Simulation summary

According to r2SCAN, an O atom (neighbours Ga at 1.81 Å (which has 4 O), Ga at 1.82 Å (4 O), Zn at 2.00 Å (4 O); 2.37 Å from the defect) at an O vacancy (charge +2; the missing O was bonded to 1 In, 1 Ga and 1 Zn; nearest metals Zn at 2.0 Å, In at 2.3 Å, Ga at 2.5 Å, Zn at 3.1 Å and In at 3.3 Å) in InGaZnO4 (amorphous, quench rate = 270 K/ps) (remark: such values missed their lab check; a learned potential made the glass) has a ¹⁷O C_Q of 5.09 MHz and an electric-field-gradient (EFG) asymmetry η of 0.51.
At the LAK on r2SCAN geometries level, an O atom (bonded to 2 In and 2 Zn; 3.26 Å from the defect) at interstitial H (charge +1; as a hydroxyl; nearest metals Zn at 2.3 Å, In at 2.6 Å, In at 2.8 Å, In at 2.9 Å and Zn at 3.2 Å) in amorphous InZnO_x (In/Zn = 1/2) (remark: such values missed their lab check; a learned potential made the glass; the sign means little, as η is near 1) shows a ¹⁷O C_Q of 1.62 MHz.
At the r2SCAN level, an O atom (bonded to 1 In, 2 Ga and 1 Zn at 1.88 to 2.32 Å) in amorphous In-Ga-Zn oxide (In:Ga:Zn = 2:2:1) (defect-free, quenched sample 5) (remark: such values missed their lab check; a learned potential made the glass) shows a ¹⁷O C_Q of 2.67 MHz and an electric-field-gradient (EFG) asymmetry η of 0.60.
At the HSE06 on r2SCAN geometries level, an O atom (bonded to 3 In at 2.06 to 2.14 Å) in amorphous In-Ga oxide (In:Ga = 1:1) (defect-free, quenched sample 4) (remark: such values missed their lab check; a learned potential made the glass) shows a ¹⁷O C_Q of 4.26 MHz.
At the HSE06 on r2SCAN geometries level, an O atom (bonded to 2 In and 2 Ga; 2.92 Å from the defect) at interstitial H (charge -1; as a hydroxyl; nearest metals Ga at 2.3 Å, Zn at 2.5 Å, Zn at 2.5 Å, Zn at 2.5 Å and Ga at 2.6 Å) in In-Ga-Zn oxide (amorphous, 4:2:3 metal atomic ratio) (remark: such values missed their lab check; a learned potential made the glass; it may ionize in a larger cell; metals trap two of the electrons, and in HSE06 such forms are almost never as stable as charge +1; the sign means little, as η is near 1) shows a ¹⁷O C_Q of 2.54 MHz.
At the LAK on r2SCAN geometries level, an O atom (bonded to 3 Ga at 1.86 to 1.88 Å) in In-Ga-Zn oxide (amorphous, 3:2:1 metal atomic ratio) (quenched structure 2, no defects) (remark: such values missed their lab check; a learned potential made the glass) shows a ¹⁷O C_Q of 3.85 MHz.
At the r2SCAN level, an O atom (bonded to 1 In, 2 Ga and 1 Zn; to 2 Ga and 1 Zn without the defect; 3.67 Å from the defect) at an O vacancy holding two H (charge 0; as two H on metals; the missing O was bonded to 2 In, 1 Ga and 1 Zn; nearest metals In at 1.6 Å, Ga at 1.8 Å, Zn at 2.7 Å, In at 3.3 Å and Ga at 3.8 Å) in In-Ga-Zn oxide (amorphous, 1:3:2 metal atomic ratio) (remark: such values missed their lab check; a learned potential made the glass; the structure isn't a minimum in HSE06; includes a lasting rearrangement of the glass) shows a ¹⁷O C_Q of 2.95 MHz and an electric-field-gradient (EFG) asymmetry η of 0.37.
At the HSE06 on r2SCAN geometries level, an O atom (bonded to 2 Ga and 1 Zn; 2.83 Å from the defect) at interstitial H (charge -1; as H on metal; nearest metals Ga at 1.6 Å, Zn at 1.7 Å, Ga at 2.5 Å, Ga at 3.0 Å and In at 3.0 Å) in In-Ga-Zn oxide (amorphous, 2:3:1 metal atomic ratio) (remark: such values missed their lab check; a learned potential made the glass; usually not the lowest form at this charge; includes a lasting rearrangement of the glass) shows a ¹⁷O C_Q of 6.41 MHz.
At the LAK on r2SCAN geometries level, an O atom (bonded to 3 Ga; 3.12 Å from the defect) at interstitial H (charge -1; as H on metal; nearest metals Ga at 1.5 Å, Ga at 3.0 Å, Ga at 3.1 Å, Ga at 3.1 Å and Ga at 3.2 Å) in amorphous Ga2O3 (remark: such values missed their lab check; a learned potential made the glass; usually not the lowest form at this charge) shows a ¹⁷O C_Q of 5.52 MHz.
At the HSE06 on r2SCAN geometries level, an O atom (bonded to 3 In; 3.40 Å from the defect) at interstitial H (charge +1; as a hydroxyl; nearest metals Zn at 2.3 Å, In at 2.6 Å, In at 2.7 Å, In at 2.8 Å and In at 2.8 Å) in amorphous In-Zn oxide (In:Zn = 2:1) (remark: such values missed their lab check; a learned potential made the glass) shows a ¹⁷O C_Q of 5.12 MHz.
At the r2SCAN with semicore states level, an O atom (bonded to 3 In and 1 Ga at 1.89 to 2.61 Å) in In-Ga-Zn oxide (amorphous, 2:1:1 metal atomic ratio) (quenched structure 2, no defects) (remark: such values missed their lab check; a learned potential made the glass; the sign means little, as η is near 1) shows a ¹⁷O C_Q of -2.79 MHz.
According to r2SCAN, an O atom (bonded to 3 In and 1 Zn; 3.48 Å from the defect) at interstitial H (charge -1; as a hydroxyl; nearest metals In at 2.6 Å, In at 2.6 Å, In at 2.6 Å, In at 2.7 Å and In at 3.4 Å) in In-Ga-Zn oxide (amorphous, 10:1:1 metal atomic ratio) (remark: such values missed their lab check; a learned potential made the glass; it may ionize in a larger cell; metals trap two of the electrons, and in HSE06 such forms are almost never as stable as charge +1) has a ¹⁷O C_Q of 1.85 MHz and an electric-field-gradient (EFG) asymmetry η of 0.44.
At the r2SCAN level, an O atom (bonded to 1 Ga and 2 Zn; 1.91 Å from the defect) at interstitial H (charge -1; as a hydroxyl; nearest metals Ga at 2.5 Å, Ga at 2.5 Å, Zn at 2.5 Å, Zn at 2.6 Å and Zn at 2.8 Å) in amorphous GaZnO_x (Ga/Zn = 1/1) (remark: such values missed their lab check; a learned potential made the glass; metals trap two of the electrons, and in HSE06 such forms are almost never as stable as charge +1) shows a ¹⁷O C_Q of 4.27 MHz and an electric-field-gradient (EFG) asymmetry η of 0.43.
At the r2SCAN level, an O atom (bonded to 1 Ga and 2 Zn; to 1 Ga and 3 Zn without the defect; 3.81 Å from the defect) at an O vacancy (charge +2; the missing O was bonded to 3 Ga; nearest metals Ga at 2.0 Å, Ga at 2.1 Å, Ga at 2.2 Å, Zn at 2.7 Å and Zn at 3.1 Å) in In-Ga-Zn oxide (amorphous, 1:2:1 metal atomic ratio) (remark: such values missed their lab check; a learned potential made the glass) shows a ¹⁷O C_Q of 3.28 MHz and an electric-field-gradient (EFG) asymmetry η of 0.60.
According to LAK on r2SCAN geometries, an O atom (bonded to 3 In and 1 Zn; 3.19 Å from the defect) at an O vacancy holding two H (charge 0; as two H on metals; the missing O was bonded to 2 In and 1 Zn; nearest metals Zn at 1.9 Å, In at 2.0 Å, In at 2.1 Å, In at 3.1 Å and In at 3.4 Å) in amorphous InZnO_x (In/Zn = 1/1) (remark: such values missed their lab check; a learned potential made the glass; includes a lasting rearrangement of the glass) has a ¹⁷O C_Q of 2.35 MHz.
According to HSE06 on r2SCAN geometries, an O atom (bonded to 2 In and 1 Ga; 2.72 Å from the defect) at interstitial H (charge -1; as H on metal; nearest metals In at 1.8 Å, In at 1.9 Å, Zn at 3.1 Å, In at 3.3 Å and Ga at 3.3 Å) in In-Ga-Zn oxide (amorphous, 4:1:1 metal atomic ratio) (remark: such values missed their lab check; a learned potential made the glass; usually not the lowest form at this charge) has a ¹⁷O C_Q of 3.91 MHz.
At the r2SCAN level, an O atom (bonded to 3 Ga; 2.22 Å from the defect) at an O vacancy holding two H (charge +2; as one H on metal and a hydroxyl; the missing O was bonded to 3 Ga; nearest metals Ga at 1.6 Å, Ga at 2.0 Å, Ga at 2.3 Å, Zn at 3.1 Å and Ga at 3.2 Å) in amorphous GaZnO_x (Ga/Zn = 2/1) (remark: such values missed their lab check; a learned potential made the glass) shows a ¹⁷O C_Q of 5.52 MHz and an electric-field-gradient (EFG) asymmetry η of 0.54.
According to r2SCAN with semicore states, an O atom (bonded to 1 Ga and 3 Zn at 1.87 to 2.47 Å) in amorphous In-Ga-Zn oxide (In:Ga:Zn = 2:1:2) (defect-free, quenched sample 1) (remark: such values missed their lab check; a learned potential made the glass) has a ¹⁷O C_Q of 2.66 MHz.
At the LAK on r2SCAN geometries level, an O atom (neighbours Ga at 1.91 Å (which has 4 O), In at 2.15 Å (4 O), In at 2.23 Å (6 O), In at 2.30 Å (5 O); 2.61 Å from the defect) at an O vacancy holding one H (charge -1; as H on metal; the missing O was bonded to 3 In and 1 Ga; nearest metals In at 1.7 Å, Ga at 2.2 Å, In at 2.2 Å, Ga at 2.5 Å and Ga at 3.5 Å) in amorphous In-Ga oxide (In:Ga = 2:1) (remark: such values missed their lab check; a learned potential made the glass; metals trap two of the electrons, and in HSE06 such forms are almost never as stable as charge +1; the sign means little, as η is near 1) shows a ¹⁷O C_Q of -1.67 MHz and an electric-field-gradient (EFG) asymmetry η of 0.90.
According to r2SCAN, an O atom (bonded to 4 Zn; 3.15 Å from the defect) at an O vacancy holding two H (charge +2; as one H on metal and a hydroxyl; the missing O was bonded to 1 Ga and 2 Zn; nearest metals Ga at 1.8 Å, Zn at 1.9 Å, Zn at 2.9 Å, Ga at 3.3 Å and Zn at 3.4 Å) in In-Ga-Zn oxide (amorphous, 1:1:4 metal atomic ratio) (remark: such values missed their lab check; a learned potential made the glass) has a ¹⁷O C_Q of 1.60 MHz and an electric-field-gradient (EFG) asymmetry η of 0.14.
At the r2SCAN with semicore states level, an O atom (bonded to 4 In at 2.13 to 2.31 Å) in amorphous In2O3 (a-In2O3) (quenched structure 4, no defects) (remark: such values missed their lab check; a learned potential made the glass) shows a ¹⁷O C_Q of 1.93 MHz.
At the HSE06 on r2SCAN geometries level, an O atom (bonded to 2 In and 1 Zn; 3.65 Å from the defect) at interstitial H (charge +1; as a hydroxyl; nearest metals In at 2.6 Å, In at 2.6 Å, In at 2.7 Å, In at 3.1 Å and In at 3.3 Å) in In-Ga-Zn oxide (amorphous, 3:1:2 metal atomic ratio) (remark: such values missed their lab check; a learned potential made the glass) shows a ¹⁷O C_Q of 4.94 MHz.
At the LAK on r2SCAN geometries level, an O atom (bonded to 1 In, 1 Ga and 2 Zn; 3.25 Å from the defect) at an O vacancy (charge +2; the missing O was bonded to 1 Ga and 2 Zn; nearest metals Zn at 2.4 Å, Zn at 2.5 Å, Ga at 3.0 Å, Zn at 3.6 Å and Zn at 3.6 Å) in amorphous In-Ga-Zn oxide (In:Ga:Zn = 1:1:2) (remark: such values missed their lab check; a learned potential made the glass) shows a ¹⁷O C_Q of -2.91 MHz.
According to LAK on r2SCAN geometries, an O atom (bonded to 1 In and 3 Zn at 1.96 to 2.23 Å) (the higher in coupling of 2 such) in amorphous InZnO_x (In/Zn = 1/5) (quenched structure 2, no defects) (remark: such values missed their lab check; a learned potential made the glass) has a ¹⁷O C_Q of -2.87 MHz.